First-principles data

| Crystal | Symmetry | Case | Functional | Result |
|---|---|---|---|---|
| w-BN | P63mc | -1.2% uniaxial strain along [1-100] | GLLB-SC | mean electron effective mass 0.43 electron masses |
| RhPt | P6̄m2, no. 187 | external pressure of 8 GPa | DFT-PBEsol | density of states within about 0.2 eV of the Fermi level 1.921 states/eV per atom; mean Fermi velocity 3.320 10⁵ m/s |
| Pb₃SSe₂ | Immm, no. 71 | - | DFT-r2SCAN | volume 28.3 Å³ per atom |
| Mg₆ZnS₇ | R3̄m, no. 166 | uniaxial strain ε = +1% along [0001] | r2SCAN+D3(BJ) | hole mass (harmonic mean over directions) 0.905 m_e |